Within r²SCAN+rVV10 with HSE06 band edges, Fm-3m KF(100) on Immm CsS(101) is found to have a band offset VBM(KF) − VBM(CsS) of -3.93 eV and a band offset CBM(KF) − CBM(CsS) of 1.77 eV.
Within r²SCAN+rVV10, ZrSSe on Mo0.5W0.5Se2 is found to have an areal binding energy of 15.7 meV/Å^2, a vertical distance between the layers of 3.49 Å and an interfacial dipole shift of 0.0988 eV.
a BiOCl (001)/PbF$_{4}$ (001) junction was studied in r²SCAN+rVV10, where its work of separation (WoS) equals 0.154 J m-2, its smallest cross-interface atomic separation equals 2.84 Å and its interface dipole (ID) equals -0.935 eV.
Within r2SCAN, V2NiBe2Si (Cmcm) is found to have an enthalpy of formation of -0.48 eV/atom.
Cd (0001)/LaScO$_{3}$ (100) was studied in r²SCAN+rVV10 (remark: this method failed a lab check: a work of adhesion's change between two substrates), where its interfacial cleavage energy equals 0.690 J m-2, its effective work of adhesion min(W$_{sep}$, 2γ_metal) equals 0.686 J m-2 and its contact angle θ equals 60.5 degrees.
P-3m1 MgI2(0001) on P-3m1 MgCl2(0001) was studied in r²SCAN+rVV10, where its work of separation (WoS) equals 0.157 J m-2, its smallest cross-interface atomic separation equals 3.77 Å and its interface dipole (ID) equals -0.00388 eV.
Within r²SCAN+rVV10, an Ir (110)/WC (10-10) junction is found to have a work of separation (WoS) of 5.63 J m-2, a smallest cross-interface atomic separation of 1.96 Å and a contact potential V$_{c}$ of -0.566 eV.
Within r²SCAN+rVV10 with HSE06 band edges, a film of ZnCr$_{2}$O$_{4}$ (111) on MoSe$_{2}$ (0001) is found to have a band offset VBM(ZnCr$_{2}$O$_{4}$) − VBM(MoSe$_{2}$) of -1.31 eV and a band offset CBM(ZnCr$_{2}$O$_{4}$) − CBM(MoSe$_{2}$) of 1.55 eV.
Sn (100)/V$_{2}$C (111) was studied in r²SCAN+rVV10, where its interfacial cleavage energy equals 2.47 J m-2, its effective work of adhesion min(W$_{sep}$, 2γ_metal) equals 1.19 J m-2, its contact angle θ equals 0 degrees and its interface distance d$_{int}$ equals 1.63 Å.
Within r²SCAN+rVV10 with HSE06 band edges, P-3m1 MgBr2(0001) on Cmc21 Ag2GeS3(110), fit 2 is found to have a band offset VBM(MgBr$_{2}$) − VBM(Ag$_{2}$GeS$_{3}$) of -1.65 eV and a band offset CBM(MgBr$_{2}$) − CBM(Ag$_{2}$GeS$_{3}$) of 2.19 eV.
Within r²SCAN+rVV10 with HSE06 band edges, MoSi$_{2}$ (101) on a monoclinic Ga$_{2}$O$_{3}$ (100) substrate (remark: this method failed a lab check: a barrier's change between two metals on one substrate) is found to have an n-type barrier height of 0.116 eV and a p-type barrier height of 4.05 eV.
Within HSE06 with r²SCAN's spin-orbit shift, a bilayer with PtSTe on top of PtS$_{2}$ is found to have a calculated bandgap of PtS$_{2}$ of 2.62 eV and a calculated bandgap of PtSTe of 1.23 eV.